{"compound": "bare GaN(10-10)", "system": "surface N atom (bonded to H and 3 Ga; level with the adsorbate-free surface's top heavy atom) beside reacted iPrOH (split into C3H7O (on Ga) and H (on N)), coverage 1.01 per nm²", "method": "r2SCAN on r2SCAN+rVV10 geometries", "remark": "other products may be lower", "Q_Bader of N (ground state) [e]": -1.51, "Bader charge on N in the core-hole state, including the charge of the hole [e]": -1.33}
{"compound": "AlN", "system": "B-on-Al substitution neighboring a Hf-on-Al substitution (B_Al–Hf_Al), q = +1", "method": "r2SCAN", "Bader charge on a single N atom at 1.0 Å from the defect centre [e]": -2.12, "Bader charge on a single N atom at 2.2 Å from the defect centre [e]": -2.32, "Bader charge on a single N atom at 2.3 Å from the defect centre [e]": -2.32, "avg. Bader charge (2 N sites, 2.6 Å from defect center) [e]": -2.18, "Bader charge on a single Al atom at 2.6 Å from the defect centre [e]": 2.39, "Bader charge on a single N atom at 3.0 Å from the defect centre [e]": -2.32}
{"compound": "beta-N4Si3", "space_group": "No. 176", "system": "C-on-Si substitution neighboring a Hf-on-Si substitution (C_Si–Hf_Si), charge 0, atom: N with 1 C at 1.35 Å, 1 Si at 1.72 Å and 1 Hf at 2.04 Å, 1.3 Å from the defect", "method": "r2SCAN", "QTAIM atomic charge of N in the ground state [e]": -1.78, "change in N Bader charge relative to the perfect crystal [e]": 0.53}